First-principles data

At the PET-MAD-S 1.6 (machine-learned potential) level, B1 zirconium monocarbide (001) (14.1 Å thick) shows a surface energy of 1.82 J m-2. In the lab, ZrC (Fm-3m) shows a mean surface energy of 0.9 J/m². At the PBEsol level, the (010) surface of TiCrH (space group Amm2) (4.8 Å film) (remark: doubtful: it includes the strain energy of another functional's geometry) shows a surface energy of 2.36 J m-2. At the PBE+D3(BJ) level, In5P2AsSb2 (010) (space group Cm) (4.4 Å thick) (remark: doubtful: it includes the strain energy of another functional's geometry) shows a surface energy of 0.57 J m-2. According to SevenNet-l3i5+D3(BJ) (machine-learned potential), zirconium titanate (100) (space group Pmma) (7.8 Å thick) has a surface energy of 0.94 J m-2.